Simulation summary

| Formula | Theory | Interatomic distance between the central zirconium atom and the chlorine atom of the ligand [Å] | Interatomic distance between the central zirconium atom and the nitrogen atom of the ligand [Å] | Intrinsic atomic orbital charge on the central Zr [e] | Central-atom Zr charge from Bader charge analysis [e] |
|---|---|---|---|---|---|
| gaseous ZrCl3(NHMe) | PBE0-D3(BJ) | 2.338 | 1.978 | 1.32 | 2.38 |